PBEsol ΔSCF on r2SCAN+rVV10 geometries run on bare Pt(111), surface Pt atom (bonded to 9 Pt, and to C and Mo of the adsorbate; 0.1 Å above the adsorbate-free surface's top heavy atom; one of 2 alike) beside reacted Mo(CO)6 (split into C5MoO5 (on Pt) and CO (on Pt)), coverage 0.94 per nm² (remark: its lab check passed, but had no case like this; other products may be lower) finished: core-level Pt 4f7/2 binding energy (from the Fermi level, calibrated to one measured line) = 71.31 eV, core-level Pt 4f7/2 binding-energy shift (relative to the substrate's own line) = 0.25 eV